Calculated properties

a-InGaO (In:Ga = 2:1), In atom (bonded to 5 O; to 6 O without the defect; 2.60 Å from the defect) at an O vacancy holding one H (charge -1; as H on metal; the missing O was bonded to 2 In and 1 Ga; nearest metals Ga at 1.5 Å, In at 2.0 Å, In at 2.6 Å, In at 3.2 Å and Ga at 3.2 Å) / r²SCAN (remark: such values missed their lab check, which had only other elements; a learned potential made the glass; it may ionize in a larger cell; metals trap two of the electrons, and in HSE06 such forms are almost never as stable as charge +1; the sign means little, as η is near 1) / ¹¹⁵In quadrupole coupling C_Q (eQV_zz/h): -176 MHz / EFG asymmetry parameter η: 0.98
In-Ga-Zn oxide (amorphous, 10:1:1 metal atomic ratio), In atom (bonded to 6 O; to 5 O without the defect; 3.76 Å from the defect) at interstitial H (charge -1; as H on metal; nearest metals Zn at 1.8 Å, In at 1.9 Å, In at 2.9 Å, In at 3.3 Å and In at 3.4 Å) / LAK on r2SCAN geometries (remark: such values missed their lab check, which had only other elements; a learned potential made the glass; the structure isn't a minimum in HSE06; usually not the lowest form at this charge) / ¹¹⁵In quadrupole coupling C_Q (eQV_zz/h): 168 MHz
a-InZnO (In:Zn = 5:1), In atom (bonded to 6 O; 3.80 Å from the defect) at interstitial H (charge -1; as a hydroxyl; nearest metals Zn at 2.4 Å, Zn at 2.4 Å, Zn at 2.5 Å, In at 2.5 Å and In at 3.1 Å) / LAK on r2SCAN geometries (remark: such values missed their lab check, which had only other elements; a learned potential made the glass; metals trap two of the electrons, and in HSE06 such forms are almost never as stable as charge +1; includes a lasting rearrangement of the glass) / ¹¹⁵In quadrupole coupling C_Q (eQV_zz/h): -130 MHz
In-Ga-Zn oxide (amorphous, 3:2:1 metal atomic ratio), In atom (bonded to 5 O and 1 H; to 6 O without the defect; 2.20 Å from the defect) at an O vacancy holding one H (charge -1; as H on metal; the missing O was bonded to 2 In, 1 Ga and 1 Zn; nearest metals Zn at 1.8 Å, Ga at 2.0 Å, In at 2.2 Å, In at 2.6 Å and In at 3.3 Å) / r²SCAN (remark: such values missed their lab check, which had only other elements; a learned potential made the glass; it may ionize in a larger cell; metals trap two of the electrons, and in HSE06 such forms are almost never as stable as charge +1; includes a lasting rearrangement of the glass) / ¹¹⁵In quadrupole coupling C_Q (eQV_zz/h): 247 MHz / EFG asymmetry parameter η: 0.13
a-InZnO (In:Zn = 2:1), In atom (bonded to 4 O and 1 H; to 4 O without the defect; 1.95 Å from the defect) at an O vacancy holding one H (charge -1; as H on metal; the missing O was bonded to 3 In; nearest metals In at 1.7 Å, In at 1.9 Å, In at 2.2 Å, In at 3.3 Å and In at 3.7 Å) / HSE06 on r2SCAN geometries (remark: such values missed their lab check, which had only other elements; a learned potential made the glass; it may ionize in a larger cell; metals trap two of the electrons, and in HSE06 such forms are almost never as stable as charge +1) / ¹¹⁵In quadrupole coupling C_Q (eQV_zz/h): -262 MHz
a-InGaO (In:Ga = 3:1), In atom (bonded to 5 O at 2.11 to 2.38 Å), defect-free, quenched sample 7 / r2SCAN with semicore states (remark: such values missed their lab check, which had only other elements; a learned potential made the glass; the sign means little, as η is near 1) / ¹¹⁵In quadrupole coupling C_Q (eQV_zz/h): 172 MHz
amorphous InGaZnO4 (cooled at 3 K/ps), In atom (bonded to 5 O; to 6 O without the defect; 2.40 Å from the defect) at an O vacancy (charge +2; the missing O was bonded to 2 In, 1 Ga and 1 Zn; nearest metals Zn at 2.3 Å, Ga at 2.3 Å, In at 2.4 Å, In at 2.4 Å and Zn at 3.7 Å) / r²SCAN (remark: such values missed their lab check, which had only other elements; a learned potential made the glass) / ¹¹⁵In quadrupole coupling C_Q (eQV_zz/h): -170 MHz / EFG asymmetry parameter η: 0.55